DFT results

compound, case, theory, remark, "free-radical NH2 binding energy (positive for binding), total charge 0 unchanged [eV]", "binding energy (positive if bound) relative to a free NH2 radical, Fermi level at mid-gap of GaN [eV]", NH2 removal energy to a free NH2 radical with EF at the GaN conduction-band minimum [eV]
a Si dangling bond (backed by three N) with added NH2 near the interface of Si3N4 on the polar faces of GaN, "1.0 Å into the amorphous Si3N4 from interface 2, the N face, (000-1), of GaN against Si3N4", DFT-r2SCAN, "one site in one model; the site was built around H, so may be tight; a lower structure may be missing; not checked against measurements", 4.29, 3.10, 4.28